[r²SCAN on r²SCAN+rVV10 geometries] unsupported (1̄11) nanosheet comprising 5 cationic layers of m-HfO₂ (P21/c), with 3 NH3 taken up on each face per 44 Å² cell (remark: not checked against measurements; sensitive to the arrangement of H): absolute difference in E_vac between the top and bottom surfaces = 0.01 eV
[PBEsol on r²SCAN+rVV10 geometries] unsupported (011) nanosheet comprising 8 cationic layers of m-ZrO₂ (P21/c), with 4 H2O taken up on each face per 38 Å² cell (remark: not checked against measurements; some molecules are loosely bound and turn easily; sensitive to the arrangement of H): absolute difference in E_vac between the top and bottom surfaces = 0.01 eV
[r²SCAN+rVV10] a free-standing (111) film of 5 cation layers cut from monoclinic (P21/c) Hf0.5Zr0.5O2, Hf and Zr in alternate planes, with 1 H2O taken up on each face per 49 Å² cell (remark: not checked against measurements; sensitive to the arrangement of H): absolute difference in E_vac between the top and bottom surfaces = 0.03 eV, ionisation potential shift relative to the clean slab (measured from the bulk valence band maximum, averaged over the two faces) = -0.19 eV